{"formula": "wurtzite AlN with Mg on 16.7% of the cation sites and Ta on 8.33% of the cation sites", "case": "(0001) film at -1% biaxial strain, one quasi-random Al36Mg8Ta4N48 cell, uniform polarization reversal through the layered hexagonal structure", "xc": "r²SCAN", "remark": "the same calculation in r2SCAN+rVV10 missed its lab check; real films switch at far lower fields", "intrinsic coercive field for forward switching, from the steepest slope of the energy path [MV/cm]": 35.5, "intrinsic switching field from the maximum slope of the energy path, backward [MV/cm]": 34.0}
{"formula": "polar orthorhombic (Pca21) ZrO2 with La on 6.25% of the cation sites, Ti on 3.12% of the cation sites and compensating vacancies on 1.56% of the O sites", "case": "stress-free, one quasi-random Zr29La2TiO63 cell, uniform polarization reversal with oxygen crossing the cation planes, through Pbcm", "xc": "DFT-LDA", "remark": "the same calculation in r2SCAN+rVV10 missed its lab check; real films switch at far lower fields", "intrinsic coercive field for forward switching, from the steepest slope of the energy path [MV/cm]": 14.0, "intrinsic switching field from the maximum slope of the energy path, backward [MV/cm]": 14.1}
{"formula": "Gd-doped wurtzite AlN with Gd on 33.3% of cation sites", "case": "(0001) film with ε_xx = ε_yy = +3% in the film plane, one Al32Gd16N48 SQS supercell, all dipoles reversed together via the layered hexagonal structure", "xc": "r²SCAN+rVV10", "remark": "this method missed its lab check; real films switch at far lower fields", "intrinsic coercive field for forward switching, from the steepest slope of the energy path [MV/cm]": 23.5, "intrinsic switching field from the maximum slope of the energy path, backward [MV/cm]": 24.0}
{"formula": "Pca2₁ HfO2 with 18.8% Sn on the cation sites", "case": "no applied stress, one quasirandom Hf26Sn6O64 supercell, single-domain homogeneous reversal, Pbcm-mediated, O crossing from one side of the cation planes to the other", "xc": "GGA-PBEsol", "remark": "the same calculation in r2SCAN+rVV10 missed its lab check; real films switch at far lower fields", "intrinsic coercive field for forward switching, from the steepest slope of the energy path [MV/cm]": 16.6, "intrinsic switching field from the maximum slope of the energy path, backward [MV/cm]": 16.6}
{"formula": "polar orthorhombic (Pca21) HfO2 with Y on 6.25% of the cation sites, compensating vacancies on 1.56% of the O sites and uncompensated vacancies on 1.56% of the O sites", "case": "stress-free, one quasi-random Hf30Y2O62 cell, uniform polarization reversal with the polar and spacer layers swapping roles", "xc": "GGA-PBEsol", "remark": "the same calculation in r2SCAN+rVV10 missed its lab check; real films switch at far lower fields", "intrinsic coercive field for forward switching, from the steepest slope of the energy path [MV/cm]": 14.0, "intrinsic switching field from the maximum slope of the energy path, backward [MV/cm]": 9.4}
{"formula": "polar orthorhombic (Pca21) HfO2 with La on 6.25% of the cation sites and compensating vacancies on 1.56% of the O sites, with the dopants filling adjacent cation planes in turn, normal to the polar phase's c axis", "case": "stress-free, Hf30La2O63 cell, uniform polarization reversal with the polar and spacer layers swapping roles", "xc": "r²SCAN", "remark": "the same calculation in r2SCAN+rVV10 missed its lab check; real films switch at far lower fields", "intrinsic coercive field for forward switching, from the steepest slope of the energy path [MV/cm]": 12.6, "intrinsic switching field from the maximum slope of the energy path, backward [MV/cm]": 11.0}
{"formula": "polar orthorhombic (Pca21) Hf0.5Zr0.5O2 with Pb on 9.38% of the cation sites and compensating vacancies on 4.69% of the O sites", "case": "no applied stress, Zr15Hf14Pb3O61 quasirandom supercell (one configuration), homogeneous reversal via polar-spacer layer interchange", "xc": "GGA-PBEsol", "remark": "the same calculation in r2SCAN+rVV10 missed its lab check; real films switch at far lower fields", "intrinsic coercive field for forward switching, from the steepest slope of the energy path [MV/cm]": 6.5, "intrinsic switching field from the maximum slope of the energy path, backward [MV/cm]": 2.1}
{"formula": "polar orthorhombic HfO2 whose cation sites are 6.25% Al and 6.25% Sc, with 3.12% of the O sites vacant to compensate", "case": "no applied stress, one quasirandom Hf28Al2Sc2O62 supercell, single-domain homogeneous reversal, Pbcm-mediated, O crossing from one side of the cation planes to the other", "xc": "r²SCAN+rVV10", "remark": "this method missed its lab check; real films switch at far lower fields", "intrinsic coercive field for forward switching, from the steepest slope of the energy path [MV/cm]": 17.5, "intrinsic switching field from the maximum slope of the energy path, backward [MV/cm]": 15.1}